Within G0W0 from r2SCAN, before the exciton, F$_{6}$GeO$_{18}$S$_{6}$Se$_{2}$Te$_{2}$ (space group P-1) is found to have a computed G₀W₀ quasiparticle gap (excitonic effects neglected) of 3.73 eV.
Within G0W0 from r2SCAN, before the exciton, cubic AsB (space group F-43m) is found to have a computed G₀W₀ quasiparticle gap (excitonic effects neglected) of 2.07 eV.
Within G0W0 from r2SCAN, before the exciton, LaGaGeO5 (space group Pbam) is found to have a computed G₀W₀ quasiparticle gap (excitonic effects neglected) of 5.60 eV.
CN$_{2}$Sr (space group C2/m) was studied in G0W0 from r2SCAN, before the exciton, where its computed G₀W₀ quasiparticle gap (excitonic effects neglected) equals 6.07 eV.
perovskite CdO$_{3}$Ti (space group Pnma) was studied in G0W0 from r2SCAN, before the exciton, where its computed G₀W₀ quasiparticle gap (excitonic effects neglected) equals 3.96 eV.
AlO$_{4}$V (space group Cmcm) was studied in G0W0 from r2SCAN, before the exciton, where its computed G₀W₀ quasiparticle gap (excitonic effects neglected) equals 5.55 eV.
Within G0W0 from r2SCAN, before the exciton, MoO$_{3}$ (space group P31m) is found to have a computed G₀W₀ quasiparticle gap (excitonic effects neglected) of 3.85 eV.
Al$_{4}$BeTe$_{7}$ (space group P2$_{1}$) was studied in G0W0 from r2SCAN, before the exciton, where its computed G₀W₀ quasiparticle gap (excitonic effects neglected) equals 2.49 eV.